Computed values

Calculations on La2Ni2Al [Immm] with DFT (r2SCAN) yield an unsigned quadrupole coupling constant (QCC) of Ni of 23.1 MHz, a frequency of the uppermost Ni NQR line of 11.6 MHz, an EFG V_zz (Al) of 1.37 ×10²¹ V/m², an asymmetry parameter η of the Al EFG tensor of 0.75, an unsigned quadrupole coupling constant (QCC) of Al of 4.85 MHz and a frequency of the uppermost Al NQR line of 1.34 MHz.
With DFT (r2SCAN), we obtain for La2Ni5Ga3 [Ibam] an EFG V_zz (La) of 1.08 ×10²¹ V/m², an asymmetry parameter η of the La EFG tensor of 0.78, an unsigned quadrupole coupling constant (QCC) of La of 5.39 MHz and a frequency of the uppermost La NQR line of 1.08 MHz.
Calculations on CuNi3Pd2Te8 [R3m] with hybrid DFT (HSE06) yield a largest absolute integrated magnetization in any Ni atomic sphere of 0.90 μB.
Calculations on RbSnH [P2_1/m] with r2SCAN+rVV10 yield a volume per atom of 29.7 Å³/atom.
With r2SCAN + spin-orbit coupling, we obtain for C8H2Cl2N2O2 [Pnma] a spin-orbit-induced spin splitting in the valence band of 0.00 meV, a VB spin-splitting coefficient α of 0.00 eV Å, a conduction band spin-splitting energy of 0.00 meV and a coefficient α of the linear-in-k spin splitting in the conduction band of 0.00 eV Å.
Calculations on Ba2InGa [Amm2] with DFT (r2SCAN) yield a spectral reflectance R(λ) at 450 nm of 43 %, a spectral reflectance R(λ) at 550 nm of 46 %, a spectral reflectance R(λ) at 633 nm of 47 % and a spectral reflectance R(λ) at 650 nm of 48 %.
Calculations on ScRhPdBi [F-43m] with DFT (r2SCAN) yield a spectral reflectance R(λ) at 450 nm of 40 %, a spectral reflectance R(λ) at 550 nm of 45 %, a spectral reflectance R(λ) at 633 nm of 42 % and a spectral reflectance R(λ) at 650 nm of 43 %.
With DFT (r2SCAN), we obtain for CaPd3Ga5 [Cmcm] a real part of the dielectric function at 633 nm of -8.8 and an imaginary part of the dielectric function at 633 nm of 16.